InZr3N2 [P63/mmc, hexagonal] by DFT-r2SCAN -> superconducting gap Δ 1.0 meV, relative spread of SC gap values 63 %, superconducting London penetration depth 96 nm, superconducting coherence length 36 nm, electronic specific heat coefficient γ including electron-phonon enhancement 12 mJ/(K² mol of formula units), density of states at the Fermi level for both spins 0.50 per eV per atom
Rb5(HF2)F4·2H2O [Pccn, orthorhombic] by DFT-r2SCAN -> Rb-projected mean phonon frequency 82 1/cm, O-projected mean phonon frequency 348 1/cm, H-projected mean phonon frequency 1620 1/cm, F-projected mean phonon frequency 196 1/cm
aluminium tantalate (AlTaO4) [I41md, tetragonal], at 600 K by DFT-r2SCAN -> median mean free path of heat-carrying phonons 12 nm, median speed of heat-carrying phonons 3.0 km s⁻¹, τ_median of heat-conducting phonons 3.8 ps
BiAuO2 [P21/m, monoclinic], at 600 K by r²SCAN+rVV10 -> phonon frequency below which 50% of the heat is carried 35 1/cm, phonon frequency below which 90% of the heat is carried 157 1/cm
Li2O [Fm-3m] by DFT-r2SCAN -> hole Fröhlich mass 2.5 mₑ, Fröhlich-model mass m* of conduction electrons 0.53 mₑ
ZrTa(PO4)3 [R3c, rhombohedral] by DFT-r2SCAN -> maximum polar-mode LO frequency ω_LO 1270 1/cm
K3Si(NO3)F6 [P63/mmc, hexagonal], holes by r²SCAN + spin-orbit coupling (remark: The holes are so heavy that they may hop rather than move in bands, which the calculation assumes) -> Seebeck coefficient (1e+18 cm⁻³ doping, 900 K) 759 uV/K, Seebeck coefficient (1e+19 cm⁻³ doping, 900 K) 561 uV/K, Seebeck coefficient (1e+20 cm⁻³ doping, 900 K) 362 uV/K, Seebeck coefficient (1e+21 cm⁻³ doping, 900 K) 158 uV/K
ZnMn4O8 [R-3m, rhombohedral] by r²SCAN+U -> average phonon frequency ⟨ω⟩ 384 1/cm, Debye temp. (from avg. phonon frequency) 737 K, largest frequency gap in the phonon band structure 0 1/cm, zero-point energy 71.5 meV per atom, specific heat at constant volume at 298 K 0.581 kJ/(kg K)
chalcopyrite CdSiAs2 [I-42d], holes by HSE06 + spin-orbit coupling -> largest ratio of power factor to scattering time at 300 K with a thermopower of at least 100 μV/K in magnitude 6.3 ×10¹⁰ W/(m K² s)
ScMn2Ga5 [I4/mmm, tetragonal] by DFT-r2SCAN -> magnetic moment per atom 0.00 Bohr magnetons per atom
Sm2OS2 [P21/c, monoclinic] by DFT-r2SCAN -> maximum polar-mode LO frequency ω_LO 481 1/cm
CdPtF6 [R-3], electrons by HSE06 + spin-orbit coupling -> peak thermoelectric power factor per relaxation time at 300 K 19 ×10¹⁰ W/(m K² s), peak thermoelectric power factor per relaxation time at 600 K 36 ×10¹⁰ W/(m K² s), peak thermoelectric power factor per relaxation time at 900 K 42 ×10¹⁰ W/(m K² s)
HoAgSn [P63mc] by DFT-HSE06 -> thermoelectric power of the undoped crystal at 300 K -10 uV/K, thermoelectric power of the undoped crystal at 600 K -20 uV/K, thermoelectric power of the undoped crystal at 900 K -26 uV/K
ZnGeAsP [I212121, orthorhombic] by DFT-r2SCAN -> largest linear electro-optic coefficient 3.63 pm/V, (n³r)_max 147 pm/V, largest n³r divided by the dielectric constant along the field 11.0 pm/V
V2Mo5 [C2/m] by DFT-r2SCAN -> energy below which phonons contribute half of the electrical resistivity at 77 K 24 meV
hafnium trisulfide (HfS3) [P21/m, monoclinic], conduction-band electrons by r²SCAN + spin-orbit coupling -> Seebeck coefficient (1e+18 cm⁻³ doping, 300 K) -524 uV/K, Seebeck coefficient (1e+19 cm⁻³ doping, 300 K) -327 uV/K, Seebeck coefficient (1e+20 cm⁻³ doping, 300 K) -139 uV/K, Seebeck coefficient (1e+21 cm⁻³ doping, 300 K) -49 uV/K
RbEu2F8 [C2/m, monoclinic], at 300 K by DFT-r2SCAN -> median mean free path of heat-carrying phonons 10 nm, median speed of heat-carrying phonons 2.1 km s⁻¹, τ_median of heat-conducting phonons 4.5 ps
Ca4SnSe5 [C2/m, monoclinic] by r²SCAN+rVV10 (remark: without LO-TO splitting) -> highest optical phonon frequency at Γ 228 1/cm
Ba2TbNbO6 [I4/m, tetragonal], holes by DFT-HSE06 -> Seebeck coefficient (1e+18 cm⁻³ doping, 300 K) 776 uV/K, Seebeck coefficient (1e+19 cm⁻³ doping, 300 K) 578 uV/K, Seebeck coefficient (1e+20 cm⁻³ doping, 300 K) 380 uV/K, Seebeck coefficient (1e+21 cm⁻³ doping, 300 K) 184 uV/K
MnPt2 [I41/amd, tetragonal] by DFT-r2SCAN -> root-mean-square displacement of Mn along one axis at 298 K 0.072 Å, root-mean-square displacement of Pt along one axis at 298 K 0.064 Å
HoMoB4 [Pbam, orthorhombic], at 600 K by DFT-r2SCAN -> force from third-order IFCs as % of that from second-order IFCs at classical thermal displacements 16, four-phonon scattering as a percentage of all scattering of heat-carrying phonons 3, 100 × κ_C/(κ_P + κ_C) 3
americium arsenate (AmAsO4) [I41/a, tetragonal] by DFT-r2SCAN -> specific heat at constant volume at 298 K 0.292 kJ/(kg K)
ScNiSi [Pnma, orthorhombic] by DFT-r2SCAN -> critical temperature T_c (Coulomb pseudopotential μ* = 0.10) 0.44 K, critical temperature T_c (Coulomb pseudopotential μ* = 0.16) 0.00 K
In2TeSe [P-6m2] by r²SCAN+rVV10 and r²SCAN -> 11 component of the elastic stiffness tensor in Voigt notation 63.0 GPa, 12 component of the elastic stiffness tensor in Voigt notation 21.4 GPa, 13 component of the elastic stiffness tensor in Voigt notation 11.8 GPa, 33 component of the elastic stiffness tensor in Voigt notation 30.1 GPa, 44 component of the elastic stiffness tensor in Voigt notation 9.9 GPa